- sapphire (alumina), chlorine-for-oxygen substitution next to a lanthanum-for-aluminum substitution (Cl_O–La_Al): r2SCAN minimum energy found with respect to the nearest pair for charge +1 and defect–defect distance 3.22 Å 0.33 eV, minimum energy found with respect to the nearest pair for charge +1 and defect–defect distance 3.43 Å 0.32 eV, minimum energy found with respect to the nearest pair for charge +1 and defect–defect distance 3.56 Å 0.70 eV, minimum energy found with respect to the nearest pair for charge +1 and defect–defect distance 3.86 Å 0.44 eV, minimum energy found with respect to the nearest pair for charge +1 and defect–defect distance 4.16 Å 0.68 eV, minimum energy found with respect to the nearest pair for charge +1 and defect–defect distance 4.33 Å 0.82 eV